Calculated properties

With r2SCAN meta-GGA, we obtain for RhB (Cmcm) a volume of 9.8 Å3/atom.
Calculations on YOCl (yttrium oxychloride) (Pmmn) with r2SCAN+D4 yield a net magnetization of 0.00 μ_B/atom.